Relaxed structures from a DFT study of the etch step *GaF + HF(g) → *GaF-F + H (on 1 O), where F is shared with In (HF splitting its H-F bond; once the site has reacted with 1 HF) on bare amorphous InGaZnO4

They can include metastable forms, forms that only their symmetry keeps from distorting, and reference structures, such as a clean host or a free molecule. Many lattices were held, and may come from another functional. Learned potentials proposed many of the starting structures, and made any amorphous part.

A slab (1 F, 12 Ga, 7 H, 12 In, 51 O and 12 Zn atoms), relaxed in r2SCAN+rVV10 with the first 49 atoms held:
95
Lattice="10.829 0 0 0.3179 10.7511 0 0 0 25" pbc="T T F"
H 6.159 1.301 6.038
H 9.985 6.903 6
O 6.706 1.677 6.732
H 1.831 8.44 6.737
O 10.09 6.826 6.95
O 8.868 9.608 7.05
H 6.772 5.285 7.134
O 2.513 8.651 7.381
H 3.297 10.146 7.561
Zn 3.717 7.121 7.902
Zn 6.086 3.032 8.03
O 6.423 4.947 7.963
O 2.601 5.678 8.016
In 7.698 0.346 8.124
Zn 0.766 6.134 8.088
Ga 9.493 8.29 8.071
O 3.888 10.652 8.162
O 5.386 7.717 8.442
O 4.489 2.702 9.114
O 0.259 7.92 9.051
O 1.716 3.176 9.243
Zn 1.709 9.127 9.236
Ga 4.83 9.322 9.173
O 7.258 2.042 9.269
In 2.622 1.39 9.402
H 9.552 5.044 9.396
O 10.501 5.272 9.447
O 6.345 10.305 9.376
O 8.415 7.617 9.45
In 3.377 4.463 9.578
In 6.727 6.307 9.645
O 9.246 10.389 9.787
O 0.994 0.127 9.881
O 3.435 8.629 10.243
In 5.629 1.426 10.6
O 8.09 4.944 10.619
O 4.987 5.459 10.582
Ga 10.218 0.599 10.681
O 9.913 2.411 10.734
Zn 8.079 2.971 10.749
In 10.23 7.105 10.838
In 7.68 9.351 10.783
In 0.573 3.853 10.89
O 3.678 0.929 11.12
O 2.184 5.177 11.183
Zn 4.381 7.154 11.381
O 6.287 7.765 11.385
O 6.467 2.804 11.964
Zn 2.419 8.977 11.968
O 6.536 0.059 12.021
O 0.612 8.419 11.968
O 10.425 5.53 12.222
O 8.831 8.292 12.19
Zn 5.666 4.553 12.285
O 1.509 2.4 12.378
Ga 8.67 5.009 12.427
O 9.98 0.314 12.555
Ga 2.931 1.245 12.78
O 3.244 7.327 12.906
Ga 7.104 7.524 13.136
Ga 10.227 9.259 13.076
In 2.306 5.408 13.24
O 7.115 5.662 13.171
O 8.929 3.387 13.263
O 2.86 10.259 13.29
In 10.667 2.152 13.645
O 4.209 4.582 13.592
In 6.368 1.182 13.69
O 4.303 1.704 13.967
O 5.781 8.389 14.269
Zn 3.877 8.386 14.431
O 0.851 4.114 14.518
O 8.353 7.822 14.571
Ga 4.699 3.346 14.862
O 10.703 9.549 14.875
O 6.51 2.911 14.972
Ga 8.256 3.415 15.023
Zn 1.93 10.356 15.014
O 1.195 1.381 15.15
F 1.741 6.334 15.095
O 7.503 10.648 15.219
Zn 9.081 0.143 15.38
O 9.37 1.995 15.427
Ga 7.047 8.895 15.542
O 8.914 4.984 15.771
Ga 10.83 5.183 15.804
O 2.648 8.833 15.834
Zn 0.941 8.061 15.886
In 1.978 2.983 16.029
Ga 8.618 6.846 16.143
O 3.835 3.5 16.435
O 10.462 6.868 16.519
O 7.417 7.888 17.032
O 0.677 4.142 17.262
H 1.058 4.648 17.988

A slab (1 F, 12 Ga, 7 H, 12 In, 51 O and 12 Zn atoms), relaxed in r2SCAN+rVV10 with the first 49 atoms held:
95
Lattice="10.829 0 0 0.3179 10.7511 0 0 0 25" pbc="T T F"
H 6.159 1.301 6.038
H 9.985 6.903 6
O 6.706 1.677 6.732
H 1.831 8.44 6.737
O 10.09 6.826 6.95
O 8.868 9.608 7.05
H 6.772 5.285 7.134
O 2.513 8.651 7.381
H 3.297 10.146 7.561
Zn 3.717 7.121 7.902
Zn 6.086 3.032 8.03
O 6.423 4.947 7.963
O 2.601 5.678 8.016
In 7.698 0.346 8.124
Zn 0.766 6.134 8.088
Ga 9.493 8.29 8.071
O 3.888 10.652 8.162
O 5.386 7.717 8.442
O 4.489 2.702 9.114
O 0.259 7.92 9.051
O 1.716 3.176 9.243
Zn 1.709 9.127 9.236
Ga 4.83 9.322 9.173
O 7.258 2.042 9.269
In 2.622 1.39 9.402
H 9.552 5.044 9.396
O 10.501 5.272 9.447
O 6.345 10.305 9.376
O 8.415 7.617 9.45
In 3.377 4.463 9.578
In 6.727 6.307 9.645
O 9.246 10.389 9.787
O 0.994 0.127 9.881
O 3.435 8.629 10.243
In 5.629 1.426 10.6
O 8.09 4.944 10.619
O 4.987 5.459 10.582
Ga 10.218 0.599 10.681
O 9.913 2.411 10.734
Zn 8.079 2.971 10.749
In 10.23 7.105 10.838
In 7.68 9.351 10.783
In 0.573 3.853 10.89
O 3.678 0.929 11.12
O 2.184 5.177 11.183
Zn 4.381 7.154 11.381
O 6.287 7.765 11.385
O 6.467 2.804 11.964
Zn 2.419 8.977 11.968
O 0.573 8.475 11.919
O 6.599 0.095 11.972
O 10.429 5.549 12.211
Zn 5.714 4.575 12.301
O 1.525 2.508 12.428
Ga 8.688 5.012 12.438
O 8.763 8.311 12.371
O 10.003 0.335 12.547
Ga 2.917 1.269 12.801
O 3.186 7.303 12.902
Ga 10.231 9.303 13.069
In 2.365 5.36 13.234
O 7.167 5.716 13.197
Ga 7.074 7.58 13.192
O 9.014 3.396 13.279
O 2.794 10.279 13.288
In 6.381 1.228 13.625
O 4.285 4.608 13.615
In 10.706 2.086 13.663
O 4.334 1.709 13.905
O 5.688 8.583 14.034
Zn 3.838 8.466 14.359
O 1.212 4.626 14.799
O 6.532 2.925 14.92
Ga 4.695 3.314 14.869
O 10.64 9.546 14.88
Ga 8.283 3.334 15.025
O 7.971 7.847 14.972
O 1.403 1.495 15.054
Zn 1.891 10.41 15.057
O 7.467 10.703 15.113
Zn 8.994 0.103 15.392
O 9.426 1.926 15.394
Ga 6.665 9.105 15.544
O 2.476 8.714 15.664
O 8.915 4.869 15.794
Zn 0.804 8.012 15.822
Ga 10.788 4.984 16.177
Ga 8.578 6.657 16.188
In 1.995 3.037 16.311
O 3.935 3.364 16.473
O 10.442 6.801 16.458
O 5.746 9.019 17.063
O 0.531 3.841 17.416
H 6.071 8.287 17.605
F 7.643 6.913 17.668

A slab (1 F, 12 Ga, 7 H, 12 In, 51 O and 12 Zn atoms), relaxed in r2SCAN+rVV10 with the first 49 atoms held:
95
Lattice="10.829 0 0 0.3179 10.7511 0 0 0 25" pbc="T T F"
H 6.159 1.301 6.038
H 9.985 6.903 6
O 6.706 1.677 6.732
H 1.831 8.44 6.737
O 10.09 6.826 6.95
O 8.868 9.608 7.05
H 6.772 5.285 7.134
O 2.513 8.651 7.381
H 3.297 10.146 7.561
Zn 3.717 7.121 7.902
Zn 6.086 3.032 8.03
O 6.423 4.947 7.963
O 2.601 5.678 8.016
In 7.698 0.346 8.124
Zn 0.766 6.134 8.088
Ga 9.493 8.29 8.071
O 3.888 10.652 8.162
O 5.386 7.717 8.442
O 4.489 2.702 9.114
O 0.259 7.92 9.051
O 1.716 3.176 9.243
Zn 1.709 9.127 9.236
Ga 4.83 9.322 9.173
O 7.258 2.042 9.269
In 2.622 1.39 9.402
H 9.552 5.044 9.396
O 10.501 5.272 9.447
O 6.345 10.305 9.376
O 8.415 7.617 9.45
In 3.377 4.463 9.578
In 6.727 6.307 9.645
O 9.246 10.389 9.787
O 0.994 0.127 9.881
O 3.435 8.629 10.243
In 5.629 1.426 10.6
O 8.09 4.944 10.619
O 4.987 5.459 10.582
Ga 10.218 0.599 10.681
O 9.913 2.411 10.734
Zn 8.079 2.971 10.749
In 10.23 7.105 10.838
In 7.68 9.351 10.783
In 0.573 3.853 10.89
O 3.678 0.929 11.12
O 2.184 5.177 11.183
Zn 4.381 7.154 11.381
O 6.287 7.765 11.385
O 6.467 2.804 11.964
Zn 2.419 8.977 11.968
O 0.598 8.464 11.92
O 6.529 0.06 12.032
O 10.41 5.506 12.189
O 8.818 8.284 12.216
O 1.462 2.272 12.322
Zn 5.645 4.561 12.295
Ga 8.659 5.003 12.414
O 9.933 0.306 12.558
Ga 2.927 1.222 12.77
O 3.274 7.375 12.902
Ga 7.132 7.532 13.132
Ga 10.232 9.253 13.083
In 2.235 5.528 13.238
O 7.119 5.667 13.184
O 8.94 3.389 13.264
O 2.864 10.249 13.328
O 4.16 4.629 13.585
In 6.356 1.202 13.692
In 10.671 2.091 13.654
O 4.282 1.721 13.969
O 5.819 8.42 14.244
O 0.913 3.934 14.43
Zn 3.919 8.42 14.413
O 0.979 6.503 14.623
O 8.374 7.822 14.619
Ga 4.65 3.383 14.843
O 10.676 9.556 14.882
O 6.478 2.961 14.965
Ga 8.237 3.426 14.994
Zn 2.031 10.358 15.112
O 7.499 10.675 15.244
O 1.098 1.31 15.309
Zn 9.088 0.162 15.398
O 9.336 2.02 15.441
Ga 10.829 5.212 15.445
Ga 7.046 8.921 15.543
O 8.961 5.039 15.696
Zn 0.935 8.054 15.698
O 2.696 8.772 15.845
In 1.938 2.97 16.027
Ga 8.506 6.82 16.168
O 3.786 3.514 16.427
O 10.337 7.028 16.792
O 7.297 7.859 17.034
F 0.674 4.398 17.055
H 10.474 6.836 17.728

A slab (1 F, 12 Ga, 7 H, 12 In, 51 O and 12 Zn atoms), relaxed in r2SCAN+rVV10 with the first 49 atoms held:
95
Lattice="10.829 0 0 0.3179 10.7511 0 0 0 27.5" pbc="T T F"
H 6.159 1.301 6.038
H 9.985 6.903 6
O 6.706 1.677 6.732
H 1.831 8.44 6.737
O 10.09 6.826 6.95
O 8.868 9.608 7.05
H 6.772 5.285 7.134
O 2.513 8.651 7.381
H 3.297 10.146 7.561
Zn 3.717 7.121 7.902
Zn 6.086 3.032 8.03
O 6.423 4.947 7.963
O 2.601 5.678 8.016
In 7.698 0.346 8.124
Zn 0.766 6.134 8.088
Ga 9.493 8.29 8.071
O 3.888 10.652 8.162
O 5.386 7.717 8.442
O 4.489 2.702 9.114
O 0.259 7.92 9.051
O 1.716 3.176 9.243
Zn 1.709 9.127 9.236
Ga 4.83 9.322 9.173
O 7.258 2.042 9.269
In 2.622 1.39 9.402
H 9.552 5.044 9.396
O 10.501 5.272 9.447
O 6.345 10.305 9.376
O 8.415 7.617 9.45
In 3.377 4.463 9.578
In 6.727 6.307 9.645
O 9.246 10.389 9.787
O 0.994 0.127 9.881
O 3.435 8.629 10.243
In 5.629 1.426 10.6
O 8.09 4.944 10.619
O 4.987 5.459 10.582
Ga 10.218 0.599 10.681
O 9.913 2.411 10.734
Zn 8.079 2.971 10.749
In 10.23 7.105 10.838
In 7.68 9.351 10.783
In 0.573 3.853 10.89
O 3.678 0.929 11.12
O 2.184 5.177 11.183
Zn 4.381 7.154 11.381
O 6.287 7.765 11.385
O 6.467 2.804 11.964
Zn 2.419 8.977 11.968
O 6.536 0.059 12.02
O 0.612 8.417 11.969
O 10.426 5.53 12.221
O 8.831 8.292 12.189
Zn 5.669 4.555 12.281
O 1.508 2.399 12.378
Ga 8.671 5.01 12.426
O 9.977 0.314 12.554
Ga 2.929 1.245 12.778
O 3.244 7.328 12.905
Ga 7.104 7.524 13.135
Ga 10.226 9.26 13.074
In 2.304 5.41 13.237
O 7.116 5.662 13.17
O 8.926 3.386 13.259
O 2.854 10.262 13.29
In 10.665 2.151 13.644
O 4.209 4.583 13.584
In 6.368 1.184 13.687
O 4.301 1.704 13.964
O 5.78 8.392 14.266
Zn 3.876 8.384 14.431
O 0.85 4.114 14.513
O 8.353 7.825 14.568
Ga 4.697 3.348 14.855
O 10.7 9.55 14.874
O 6.507 2.912 14.972
Ga 8.252 3.417 15.019
Zn 1.931 10.358 15.019
F 1.734 6.339 15.085
O 1.188 1.38 15.155
O 7.503 10.651 15.216
Zn 9.08 0.146 15.381
O 9.366 1.998 15.422
Ga 7.047 8.897 15.537
O 8.911 4.986 15.763
Ga 10.827 5.184 15.796
O 2.646 8.831 15.834
Zn 0.935 8.064 15.878
In 1.975 2.985 16.025
Ga 8.616 6.847 16.14
O 3.831 3.507 16.427
O 10.458 6.867 16.515
O 7.417 7.892 17.029
O 0.673 4.144 17.255
H 1.054 4.653 17.98

A slab (2 F, 12 Ga, 8 H, 12 In, 51 O and 12 Zn atoms), relaxed in r2SCAN+rVV10 with the first 49 atoms held:
97
Lattice="10.829 0 0 0.3179 10.7511 0 0 0 27.5" pbc="T T F"
H 6.159 1.301 6.038
H 9.985 6.903 6
O 6.706 1.677 6.732
H 1.831 8.44 6.737
O 10.09 6.826 6.95
O 8.868 9.608 7.05
H 6.772 5.285 7.134
O 2.513 8.651 7.381
H 3.297 10.146 7.561
Zn 3.717 7.121 7.902
Zn 6.086 3.032 8.03
O 6.423 4.947 7.963
O 2.601 5.678 8.016
In 7.698 0.346 8.124
Zn 0.766 6.134 8.088
Ga 9.493 8.29 8.071
O 3.888 10.652 8.162
O 5.386 7.717 8.442
O 4.489 2.702 9.114
O 0.259 7.92 9.051
O 1.716 3.176 9.243
Zn 1.709 9.127 9.236
Ga 4.83 9.322 9.173
O 7.258 2.042 9.269
In 2.622 1.39 9.402
H 9.552 5.044 9.396
O 10.501 5.272 9.447
O 6.345 10.305 9.376
O 8.415 7.617 9.45
In 3.377 4.463 9.578
In 6.727 6.307 9.645
O 9.246 10.389 9.787
O 0.994 0.127 9.881
O 3.435 8.629 10.243
In 5.629 1.426 10.6
O 8.09 4.944 10.619
O 4.987 5.459 10.582
Ga 10.218 0.599 10.681
O 9.913 2.411 10.734
Zn 8.079 2.971 10.749
In 10.23 7.105 10.838
In 7.68 9.351 10.783
In 0.573 3.853 10.89
O 3.678 0.929 11.12
O 2.184 5.177 11.183
Zn 4.381 7.154 11.381
O 6.287 7.765 11.385
O 6.467 2.804 11.964
Zn 2.419 8.977 11.968
O 0.596 8.489 11.901
O 6.57 0.075 12.012
O 10.402 5.488 12.196
O 8.836 8.289 12.198
O 1.545 2.418 12.295
Zn 5.625 4.547 12.332
Ga 8.659 4.978 12.427
O 9.966 0.358 12.573
Ga 2.925 1.239 12.795
O 3.249 7.311 12.909
Ga 7.104 7.527 13.141
Ga 10.233 9.282 13.061
In 2.286 5.401 13.245
O 7.124 5.651 13.192
O 2.894 10.233 13.299
O 8.945 3.363 13.363
In 10.743 2.227 13.588
In 6.386 1.242 13.653
O 4.188 4.577 13.663
O 4.34 1.69 13.915
O 5.763 8.431 14.233
Zn 3.854 8.465 14.381
F 1.002 6.696 14.472
O 0.911 4.166 14.575
O 8.32 7.874 14.588
O 1.312 1.462 14.941
Ga 4.603 3.277 14.917
O 10.687 9.625 14.861
O 6.494 2.961 14.983
Zn 1.929 10.41 15.03
Ga 8.203 3.55 15.076
O 7.482 10.715 15.205
Zn 9.033 0.123 15.35
Ga 6.993 8.953 15.52
O 9.323 2.05 15.623
Ga 10.873 5.405 15.713
O 8.951 5.072 15.796
O 2.6 8.834 15.804
Zn 0.867 8.169 15.946
Ga 8.585 6.948 16.198
In 1.8 2.963 16.301
H 9.963 2.154 16.415
O 3.763 3.248 16.484
O 10.386 7.019 16.617
O 7.335 7.975 17.033
O 1.146 4.842 17.132
F 0.21 2.216 17.42
H 0.766 4.92 18.013

A slab (2 F, 12 Ga, 8 H, 12 In, 51 O and 12 Zn atoms), relaxed in r2SCAN+rVV10 with the first 49 atoms held:
97
Lattice="10.829 0 0 0.3179 10.7511 0 0 0 27.5" pbc="T T F"
H 6.159 1.301 6.038
H 9.985 6.903 6
O 6.706 1.677 6.732
H 1.831 8.44 6.737
O 10.09 6.826 6.95
O 8.868 9.608 7.05
H 6.772 5.285 7.134
O 2.513 8.651 7.381
H 3.297 10.146 7.561
Zn 3.717 7.121 7.902
Zn 6.086 3.032 8.03
O 6.423 4.947 7.963
O 2.601 5.678 8.016
In 7.698 0.346 8.124
Zn 0.766 6.134 8.088
Ga 9.493 8.29 8.071
O 3.888 10.652 8.162
O 5.386 7.717 8.442
O 4.489 2.702 9.114
O 0.259 7.92 9.051
O 1.716 3.176 9.243
Zn 1.709 9.127 9.236
Ga 4.83 9.322 9.173
O 7.258 2.042 9.269
In 2.622 1.39 9.402
H 9.552 5.044 9.396
O 10.501 5.272 9.447
O 6.345 10.305 9.376
O 8.415 7.617 9.45
In 3.377 4.463 9.578
In 6.727 6.307 9.645
O 9.246 10.389 9.787
O 0.994 0.127 9.881
O 3.435 8.629 10.243
In 5.629 1.426 10.6
O 8.09 4.944 10.619
O 4.987 5.459 10.582
Ga 10.218 0.599 10.681
O 9.913 2.411 10.734
Zn 8.079 2.971 10.749
In 10.23 7.105 10.838
In 7.68 9.351 10.783
In 0.573 3.853 10.89
O 3.678 0.929 11.12
O 2.184 5.177 11.183
Zn 4.381 7.154 11.381
O 6.287 7.765 11.385
O 6.467 2.804 11.964
Zn 2.419 8.977 11.968
O 0.598 8.474 11.918
O 6.537 0.06 12.022
O 10.426 5.507 12.186
O 8.826 8.291 12.205
Zn 5.665 4.562 12.292
O 1.504 2.385 12.383
Ga 8.676 5.004 12.419
O 9.973 0.322 12.56
Ga 2.935 1.243 12.784
O 3.245 7.328 12.91
Ga 7.128 7.529 13.139
Ga 10.23 9.266 13.079
In 2.279 5.439 13.23
O 7.129 5.667 13.171
O 8.973 3.39 13.265
O 2.873 10.253 13.309
O 4.204 4.619 13.604
In 6.366 1.198 13.68
In 10.694 2.122 13.665
O 4.31 1.72 13.954
O 5.793 8.403 14.258
Zn 3.89 8.417 14.405
F 0.88 6.662 14.452
O 1.026 4.179 14.56
O 8.366 7.842 14.6
Ga 4.687 3.36 14.859
O 10.671 9.598 14.886
O 6.515 2.938 14.951
Ga 8.262 3.43 15.004
Zn 1.957 10.359 15.053
O 1.239 1.394 15.182
O 7.48 10.674 15.23
Zn 9.047 0.18 15.4
O 9.389 2.025 15.435
Ga 7.04 8.914 15.543
O 8.926 5.041 15.679
Ga 10.817 5.237 15.712
O 2.593 8.745 15.786
Zn 0.823 8.114 15.867
In 1.979 3.002 16.129
Ga 8.588 6.861 16.175
O 3.865 3.482 16.453
O 10.433 6.877 16.681
O 7.381 7.905 17.041
O 0.609 4.191 17.188
H 0.725 4.68 18.026
H 10.833 6.557 18.12
F 0.383 6.177 18.935

A slab (2 F, 12 Ga, 8 H, 12 In, 51 O and 12 Zn atoms), relaxed in r2SCAN+rVV10 with the first 49 atoms held:
97
Lattice="10.829 0 0 0.3179 10.7511 0 0 0 27.5" pbc="T T F"
H 6.159 1.301 6.038
H 9.985 6.903 6
O 6.706 1.677 6.732
H 1.831 8.44 6.737
O 10.09 6.826 6.95
O 8.868 9.608 7.05
H 6.772 5.285 7.134
O 2.513 8.651 7.381
H 3.297 10.146 7.561
Zn 3.717 7.121 7.902
Zn 6.086 3.032 8.03
O 6.423 4.947 7.963
O 2.601 5.678 8.016
In 7.698 0.346 8.124
Zn 0.766 6.134 8.088
Ga 9.493 8.29 8.071
O 3.888 10.652 8.162
O 5.386 7.717 8.442
O 4.489 2.702 9.114
O 0.259 7.92 9.051
O 1.716 3.176 9.243
Zn 1.709 9.127 9.236
Ga 4.83 9.322 9.173
O 7.258 2.042 9.269
In 2.622 1.39 9.402
H 9.552 5.044 9.396
O 10.501 5.272 9.447
O 6.345 10.305 9.376
O 8.415 7.617 9.45
In 3.377 4.463 9.578
In 6.727 6.307 9.645
O 9.246 10.389 9.787
O 0.994 0.127 9.881
O 3.435 8.629 10.243
In 5.629 1.426 10.6
O 8.09 4.944 10.619
O 4.987 5.459 10.582
Ga 10.218 0.599 10.681
O 9.913 2.411 10.734
Zn 8.079 2.971 10.749
In 10.23 7.105 10.838
In 7.68 9.351 10.783
In 0.573 3.853 10.89
O 3.678 0.929 11.12
O 2.184 5.177 11.183
Zn 4.381 7.154 11.381
O 6.287 7.765 11.385
O 6.467 2.804 11.964
Zn 2.419 8.977 11.968
O 6.534 0.057 12.016
O 0.609 8.426 11.961
O 10.425 5.536 12.222
O 8.827 8.295 12.198
Zn 5.666 4.549 12.283
O 1.503 2.401 12.377
Ga 8.668 5.021 12.419
O 9.976 0.322 12.554
Ga 2.92 1.241 12.775
O 3.237 7.323 12.904
Ga 7.091 7.52 13.134
Ga 10.228 9.267 13.071
In 2.304 5.403 13.246
O 7.113 5.656 13.175
O 8.944 3.418 13.283
O 2.839 10.262 13.29
O 4.208 4.575 13.581
In 6.352 1.166 13.69
In 10.671 2.154 13.655
O 4.295 1.69 13.954
O 5.764 8.387 14.26
Zn 3.861 8.374 14.438
O 0.858 4.123 14.514
O 8.326 7.791 14.575
Ga 4.674 3.331 14.85
O 10.69 9.545 14.873
O 6.491 2.9 14.96
Ga 8.234 3.393 15.011
Zn 1.92 10.36 15.02
F 1.778 6.317 15.135
O 1.186 1.383 15.159
O 7.49 10.632 15.21
Zn 9.064 0.13 15.389
O 9.355 1.983 15.418
Ga 7.022 8.884 15.541
Ga 10.865 5.186 15.81
O 2.641 8.839 15.835
O 8.874 4.916 15.927
Zn 0.945 8.056 15.884
In 1.951 2.97 16.088
Ga 8.593 6.844 16.154
O 3.82 3.48 16.421
O 10.435 6.867 16.451
O 7.395 7.888 17.036
O 0.701 4.18 17.274
H 8.859 4.311 17.421
H 10.809 3.869 17.854
F 9.054 3.902 18.271

A slab (2 F, 12 Ga, 8 H, 12 In, 51 O and 12 Zn atoms), relaxed in r2SCAN+rVV10 with the first 49 atoms held:
97
Lattice="10.829 0 0 0.3179 10.7511 0 0 0 27.5" pbc="T T F"
H 6.159 1.301 6.038
H 9.985 6.903 6
O 6.706 1.677 6.732
H 1.831 8.44 6.737
O 10.09 6.826 6.95
O 8.868 9.608 7.05
H 6.772 5.285 7.134
O 2.513 8.651 7.381
H 3.297 10.146 7.561
Zn 3.717 7.121 7.902
Zn 6.086 3.032 8.03
O 6.423 4.947 7.963
O 2.601 5.678 8.016
In 7.698 0.346 8.124
Zn 0.766 6.134 8.088
Ga 9.493 8.29 8.071
O 3.888 10.652 8.162
O 5.386 7.717 8.442
O 4.489 2.702 9.114
O 0.259 7.92 9.051
O 1.716 3.176 9.243
Zn 1.709 9.127 9.236
Ga 4.83 9.322 9.173
O 7.258 2.042 9.269
In 2.622 1.39 9.402
H 9.552 5.044 9.396
O 10.501 5.272 9.447
O 6.345 10.305 9.376
O 8.415 7.617 9.45
In 3.377 4.463 9.578
In 6.727 6.307 9.645
O 9.246 10.389 9.787
O 0.994 0.127 9.881
O 3.435 8.629 10.243
In 5.629 1.426 10.6
O 8.09 4.944 10.619
O 4.987 5.459 10.582
Ga 10.218 0.599 10.681
O 9.913 2.411 10.734
Zn 8.079 2.971 10.749
In 10.23 7.105 10.838
In 7.68 9.351 10.783
In 0.573 3.853 10.89
O 3.678 0.929 11.12
O 2.184 5.177 11.183
Zn 4.381 7.154 11.381
O 6.287 7.765 11.385
O 6.467 2.804 11.964
Zn 2.419 8.977 11.968
O 0.6 8.455 11.922
O 6.542 0.066 12.014
O 10.42 5.518 12.221
O 8.827 8.284 12.19
Zn 5.658 4.55 12.28
O 1.517 2.398 12.364
Ga 8.669 5.002 12.418
O 9.962 0.332 12.548
Ga 2.931 1.231 12.779
O 3.244 7.335 12.907
Ga 7.101 7.521 13.141
Ga 10.219 9.268 13.07
In 2.301 5.422 13.24
O 7.121 5.645 13.184
O 8.911 3.369 13.294
O 2.83 10.262 13.306
In 10.648 2.145 13.593
O 4.198 4.576 13.58
In 6.403 1.179 13.693
O 4.318 1.685 13.953
O 5.763 8.412 14.248
Zn 3.851 8.443 14.427
O 0.835 4.132 14.498
O 8.328 7.832 14.577
Ga 4.666 3.328 14.844
O 10.72 9.492 14.833
O 6.488 2.929 14.976
Ga 8.173 3.567 15.006
Zn 1.831 10.365 15.021
O 1.091 1.404 15.118
F 1.683 6.371 15.072
O 7.555 10.656 15.194
O 9.274 2.101 15.499
Ga 7.016 8.924 15.525
Zn 9.401 10.679 15.749
O 8.9 5.066 15.757
Ga 10.833 5.24 15.77
O 2.648 8.879 15.846
In 1.936 2.968 16.016
Zn 0.943 8.107 15.96
Ga 8.629 6.924 16.182
H 9.688 2.001 16.381
O 3.792 3.48 16.411
O 10.464 6.89 16.563
O 7.41 7.963 17.039
O 0.56 4.081 17.192
F 9.993 0.345 17.298
H 0.782 4.471 18.044

A slab (1 F, 12 Ga, 7 H, 12 In, 51 O and 12 Zn atoms), relaxed in r2SCAN+rVV10 with the first 49 atoms held:
95
Lattice="10.829 0 0 0.3179 10.7511 0 0 0 27.5" pbc="T T F"
H 6.159 1.301 6.038
H 9.985 6.903 6
O 6.706 1.677 6.732
H 1.831 8.44 6.737
O 10.09 6.826 6.95
O 8.868 9.608 7.05
H 6.772 5.285 7.134
O 2.513 8.651 7.381
H 3.297 10.146 7.561
Zn 3.717 7.121 7.902
Zn 6.086 3.032 8.03
O 6.423 4.947 7.963
O 2.601 5.678 8.016
In 7.698 0.346 8.124
Zn 0.766 6.134 8.088
Ga 9.493 8.29 8.071
O 3.888 10.652 8.162
O 5.386 7.717 8.442
O 4.489 2.702 9.114
O 0.259 7.92 9.051
O 1.716 3.176 9.243
Zn 1.709 9.127 9.236
Ga 4.83 9.322 9.173
O 7.258 2.042 9.269
In 2.622 1.39 9.402
H 9.552 5.044 9.396
O 10.501 5.272 9.447
O 6.345 10.305 9.376
O 8.415 7.617 9.45
In 3.377 4.463 9.578
In 6.727 6.307 9.645
O 9.246 10.389 9.787
O 0.994 0.127 9.881
O 3.435 8.629 10.243
In 5.629 1.426 10.6
O 8.09 4.944 10.619
O 4.987 5.459 10.582
Ga 10.218 0.599 10.681
O 9.913 2.411 10.734
Zn 8.079 2.971 10.749
In 10.23 7.105 10.838
In 7.68 9.351 10.783
In 0.573 3.853 10.89
O 3.678 0.929 11.12
O 2.184 5.177 11.183
Zn 4.381 7.154 11.381
O 6.287 7.765 11.385
O 6.467 2.804 11.964
Zn 2.419 8.977 11.968
O 0.597 8.48 11.909
O 6.535 0.061 12.023
O 10.424 5.502 12.183
O 8.827 8.288 12.203
Zn 5.663 4.563 12.291
O 1.504 2.396 12.396
Ga 8.674 5.005 12.42
O 9.97 0.317 12.561
Ga 2.934 1.245 12.785
O 3.257 7.338 12.909
Ga 7.128 7.527 13.141
Ga 10.23 9.256 13.082
In 2.276 5.453 13.229
O 7.126 5.665 13.172
O 8.964 3.39 13.27
O 2.873 10.255 13.308
O 4.199 4.622 13.604
In 6.369 1.201 13.682
In 10.678 2.122 13.658
O 4.306 1.725 13.96
O 5.799 8.402 14.267
F 0.92 6.687 14.401
Zn 3.896 8.425 14.407
O 1.014 4.192 14.586
O 8.372 7.836 14.595
Ga 4.69 3.369 14.859
O 10.682 9.587 14.885
O 6.511 2.937 14.96
Ga 8.259 3.434 15.014
Zn 1.927 10.338 15.032
O 1.218 1.379 15.174
O 7.492 10.673 15.224
Zn 9.062 0.174 15.394
O 9.384 2.023 15.439
Ga 7.058 8.911 15.543
O 8.92 5.027 15.712
Ga 10.812 5.232 15.751
O 2.605 8.749 15.796
Zn 0.85 8.078 15.873
In 1.985 2.979 16.091
Ga 8.641 6.879 16.184
O 3.855 3.499 16.451
O 10.47 6.85 16.657
O 7.424 7.924 17.049
O 0.617 4.143 17.227
H 0.856 4.613 18.033
